{"formula": "shorted FeCAP made of (001)-oriented Pca21 Hf0.5Zr0.5O2 and (100)-oriented, oxygen-terminated RuO2 electrodes", "case": "8 cation planes thick, ordered alloy, rutile RuO2 strained to fit the film, abrupt single-domain model, polarization counted from cubic fluorite, with 1/2 O removed and 1/2 F added for each outermost cation at its top interface, polarized away from the top interface", "xc": "PBEsol with a finer k-mesh on r²SCAN+rVV10 geometries", "remark": "not checked against measurements; an energy is sensitive to spin; the reference film became distorted at an interface; includes any change in the interface's reconstruction", "energy change from the stoichiometric interface (relative to O2 and F2 at 0 K, uncorrected) [eV per O replaced]": -1.57}
{"formula": "zero-bias MIM junction of FE ZrO2(111) (Pca2_1) with Ru(0001) on both sides", "case": "6 cation planes thick, hcp Ru strained to fit the film, abrupt single-domain model, polarization counted from cubic fluorite, with 1/2 O removed and 1/2 N added for each outermost cation at its top interface, polarized away from the top interface", "xc": "LDA on r²SCAN+rVV10 geometries", "remark": "not checked against measurements; includes any change in the interface's reconstruction", "energy change from the stoichiometric interface (relative to O2 and N2 at 0 K, uncorrected) [eV per O replaced]": 2.13}